Computed values

Cu$_2$ZnIn$_2$Se$_3$S$_2$ (Cm) by HSE06 hybrid DFT => hole mass (harmonic mean over directions) 0.377 m_e, energy of mixing from Cu2ZnIn2S5 and Cu2ZnIn2Se5 in the Cm structure 2.385 meV/atom
Zr$_4$S$_7$Te (R3m) by HISS => calculated smallest direct gap 1.071 eV, hole mass (harmonic mean over directions) 0.669 m_e
NbO (Pm-3m) by HSE12s => density of states within about 0.2 eV of the Fermi level 0.215 states/eV per atom
InAu$_2$AsTe$_4$ (P1) by HLE17 => calculated smallest direct gap 0.687 eV
GaO (Immm), biaxial ε$_∥$ = +1.5%, (001) plane by PET-OMat-S (machine-learned potential) => volume 14.4 Å³/atom
Cs$_2$NaGaI$_4$ (P2/m) by PET-OMat-S (machine-learned potential) (remark: without LO-TO splitting) => highest zone-center phonon 106 cm-1
SrPd$_2$Ga$_3$ (P6/mmm) by DFT (PBEsol) => volume 18.2 Å³/atom
Mg$_3$ZnSeTe$_3$ (Cm) by HSE06 hybrid DFT => calculated band gap 2.50 eV
rock-salt BaS (Fm-3m) by PET-OMAD-S+D3(BJ) (machine-learned potential) => mean lattice thermal conductivity at 300 K 6.730 W/(m K), mean lattice thermal conductivity at 300 K with a single isotope of each element 6.768 W/(m K)
SrYAl$_4$ (F$\bar{4}$3m) by r2SCAN meta-GGA => formation energy -0.40 eV/atom
RbKAu$_2$C$_4$ (P$\bar{4}$m2) by G0W0+BSE => binding energy of the lowest direct exciton 0.727 eV, energy of the lowest bright exciton 3.049 eV, refractive index at 589 nm with excitons 2.243
Ca$_2$Mn$_2$Ge$_2$C (C2/m) by DFT (PBEsol) => magnetic moment 0.33 μB/atom
Ga2Sc2BN5 (Imm2) by DFT (PBEsol) => formation energy -0.83 eV/atom
SrMgAl$_4$ (P6/mmm), [11$\bar{2}$0] axis strained uniaxially by +1% by r2SCAN meta-GGA => lattice constant c 7.307 Å, longest distance from Sr to its first shell of neighbours 3.654 Å
Sn$_5$SSe$_3$Te (R3m) by TM (remark: doubtful: the gap is so narrow that the bands may be inverted) => electron effective mass 0.13 m_e
YMgLa2 (Fm-3m), on the lattice of CaMgLa2 by DFT (PBEsol) => density of states within about 0.2 eV of the Fermi level 1.393 states/eV per atom, mean Fermi velocity 2.919 10⁵ m/s, Drude plasma energy (mean over directions) 3.424 eV, resistivity times mean free path, ρλ (mean over directions) 14.59 10⁻¹⁶ Ω m²